DFT results

With r²SCAN, we obtain for half-Heusler ZrRhBi a formation enthalpy of -0.83 eV per atom.
With r2SCAN+rVV10, we obtain for OsSiTe in P21/c a formation enthalpy of -0.14 eV per atom.
Calculations on Hf2N (dihafnium nitride) in P-3m1, #164 with GGA-PBEsol yield a formation enthalpy of -1.33 eV per atom.
With r2SCAN+U, we obtain for CuO in Pbcm a formation enthalpy of -0.78 eV per atom. Measurements on CuO (monoclinic, C2/c) find a formation enthalpy of -0.808 eV/atom.